First-principles data

compound	symmetry	theory	elastic stiffness coefficient c44 [GPa]	Poisson's ratio (Hill)	longitudinal sound velocity vl (polycrystalline) [km/s]	speed of sound (shear waves, polycrystal) [km/s]	Debye temperature from elastic constants [K]
CoPdNi5	R3m	PET-OMat-S (machine-learned potential)	72.51	0.309	5.746	3.022	445.0